First-principles data

Within r²SCAN, WSe₃ (space group Im-3) (-3% biaxial strain in the (001) plane, other dimensions held) is found to have a lowest optical phonon frequency at Γ (imaginary shown as negative) of 85.77 cm^-1.
YIr₂Zn (space group R3m) was studied in HSE, where its lowest optical phonon frequency at Γ (imaginary shown as negative) equals 92.39 cm^-1.
Within PET-MAD-S 1.6 (machine-learned potential), NbRuCo₂ (space group P4/mmm) (+4.5% shear strain between [001] and [110]) is found to have a lowest optical phonon frequency at Γ (imaginary shown as negative) of 143.1 cm^-1.
Within PET-OMAD-S (machine-learned potential), Ga₃BP₄ (space group P-4m2) is found to have a lowest optical phonon frequency at Γ (imaginary shown as negative) of 87.67 cm^-1, an orientation-averaged phonon thermal conductivity at 300 K of 38.04 W/(m K), a κ_lat ⊥ c at 300 K of 41.70 W/(m K), a lattice thermal conductivity κL along c at 300 K of 30.70 W/(m K) and a Tr(κL)/3 at 300 K with zero isotopic mass variance of 40.18 W/(m K).